DFT results

| crystal | space group | case | method | remark | planar fault energy [mJ/m²] |
|---|---|---|---|---|---|
| cubic BAs | F-43m | (110) antiphase boundary, after sliding sideways from the ideal structure, with 10×10²⁰ free holes per cm³ | DFT (r2SCAN) | not checked against measurements | 306 |
| cubic CdS | F-43m | embedded four-layer slab with hexagonal stacking on (111), both faces together | LDA on r²SCAN geometries | not checked against measurements | -8.7 |
| hexagonal AlN | P6_3mc | IDB*-type inversion domain boundary on the (10-10) plane, with 10×10²⁰ free electrons per cm³ | HSE06 on r²SCAN geometries | not checked against measurements; the cell has little or no gap | 235 |
| ZnSe | F-43m | intrinsic stacking fault on (111), with 10×10²⁰ free electrons per cm³ | LDA on r²SCAN geometries | not checked against measurements | 29.7 |